DFT results

When a defect pair of silicon replacing arsenic and silicon replacing arsenic (SiAs–SiAs) in cubic AsGa (charge state -1, total spin 1/2, approximate point group C2v) is calculated with r2SCAN on HSE06 geometries (remark: probably depends on the cell's size), the combined contribution of all arsenic atoms to the net spin magnetisation is 0.53 electrons, the combined contribution of all gallium atoms to the net spin magnetisation is 0.23 electrons and the combined contribution of all silicon atoms to the net spin magnetisation is 0.24 electrons.